Task: estimate the PBE+D3 result for AlAs2In2Sb (P3m1, No. 156).
Answer: computed E_gap (HOMO-LUMO) 0.000 eV

Task: estimate the PBE result for AsIn4PSb2 (I-4, No. 82).
Answer: computed E_gap (HOMO-LUMO) 0.119 eV

Task: estimate the r2SCAN+SOC result for an In-for-Cd substitution in CdO (P42/mnm, No. 136) (1 in 16).
Answer: computed E_gap (HOMO-LUMO) 0.000 eV

Task: estimate the PBEsol result for neutral In on the Al site in AlAsIn2Sb2 (P3m1, No. 156) (24-atom cell).
Answer: computed E_gap (HOMO-LUMO) 0.000 eV

Task: estimate the PBE+D3(BJ) result for a neutral vacancy on the Se sublattice in Mo2S2SeTe (P3m1, No. 156) (24-atom cell).
Answer: computed E_gap (HOMO-LUMO) 0.000 eV

Task: estimate the PBE result for neutral In on the Ga site in CuPt-ordered As2GaIn (R3m, No. 160) (28-atom cell).
Answer: computed E_gap (HOMO-LUMO) 0.000 eV

Q: What does LDA give for Ge2InSbSe5 (P3m1, No. 156)?
A: The computed E_gap (HOMO-LUMO) is 0.000 eV.

Q: What does PBEsol give for a Pb-for-In substitution (site 2 of 4) in AlGa3In4N8 (P3m1, No. 156) (1 in 12)?
A: The computed E_gap (HOMO-LUMO) is 0.000 eV.

Task: estimate the PBEsol result for an As-for-P substitution in NbP (I41md, No. 109) (under -2% of biaxial strain in the (001) plane, 1 in 18).
Answer: computed E_gap (HOMO-LUMO) 0.000 eV

Q: What does PBEsol give for a Bi-for-Te substitution in Se2Sn3Te (P-3m1, No. 164) (1 in 4)?
A: The computed E_gap (HOMO-LUMO) is 0.000 eV.

Q: What does LDA give for a neutral vacancy on the Se sublattice (site 4 of 5) in Hf2S3Se5Sn2 (Pm, No. 6) (24-atom cell)?
A: The computed E_gap (HOMO-LUMO) is 0.000 eV.

Task: estimate the LDA result for a neutral Se-on-Te antisite (site 1 of 2) in Ga2TeSe (P3m1) (32-atom cell).
Answer: computed E_gap (HOMO-LUMO) 0.180 eV

Task: estimate the r2SCAN result for a Si-for-Sb substitution in In3P2Sb (P3m1, No. 156) (1 in 4) (remark: doubtful: the moment doesn't fit the electron count, so bands are partly filled on this k-mesh).
Answer: computed E_gap (HOMO-LUMO) 0.000 eV

Q: What does PBEsol give for a Sr-for-K substitution in KSb2 (C2/m, No. 12) (8.33% Sr)?
A: The computed E_gap (HOMO-LUMO) is 0.000 eV.

Q: What does HSE06 give for S substituting for As (3-fold site) in a sheet of As2Te3 (12.5% S) (remark: doubtful: a missing or small moment may come from starting with too little spin, or none)?
A: The computed E_gap (HOMO-LUMO) is 0.000 eV, the total magnetization of the cell is 0.000 μB and the maximum spin magnetic moment on a single atom is 0.000 μB.

Q: What does PBEsol give for a neutral vacancy on the P sublattice (site 2 of 3) in Al2Ga4N3P3 (P3m1, No. 156) (36-atom cell)?
A: The computed E_gap (HOMO-LUMO) is 0.000 eV.

Q: What does LDA give for neutral interstitial Se in Se2W (P63/mmc, No. 194) (under -1.2% of biaxial strain in the (0001) plane, 24-atom cell)?
A: The computed E_gap (HOMO-LUMO) is 0.000 eV.

Q: What does PW91 give for an Ag-for-Pt substitution in HfPtSi (Pnma, No. 62) (25% Ag)?
A: The computed E_gap (HOMO-LUMO) is 0.000 eV.

Task: estimate the MS2 result for a substitutional As dopant in BC8 Si (1.56% As).
Answer: computed E_gap (HOMO-LUMO) 0.000 eV

Q: What does HSEsol give for Te substituting for P in Al3NPAs (P3m1) (1 in 4) (remark: doubtful: the step to a band edge, which was taken from another method's bands, may not hold here)?
A: The computed E_gap (HOMO-LUMO) is 0.000 eV.

Q: What does r2SCAN+rVV10 give for Bi substituting for Te (site 1 of 3) in Sn4Ge2Se3Te3 (Pm) (1 in 6)?
A: The computed E_gap (HOMO-LUMO) is 0.000 eV.

Task: estimate the PBE result for a neutral vacancy on the Si sublattice (site 1 of 5) in Ge7Si5 (Cm, No. 8) (36-atom cell).
Answer: computed E_gap (HOMO-LUMO) 0.000 eV

Task: estimate the rev-vdW-DF2 result for a Si-for-In substitution (site 3 of 3) in GaIn3Se4 (P3m1, No. 156) (8.33% Si).
Answer: computed E_gap (HOMO-LUMO) 0.000 eV

Task: estimate the HSE06@PBE result for a neutral vacancy on the I sublattice in ILiO3 (P63, No. 173) (30-atom cell).
Answer: computed E_gap (HOMO-LUMO) 3.136 eV, total magnetization of the cell 1 μB and maximum spin magnetic moment on a single atom 0.267 μB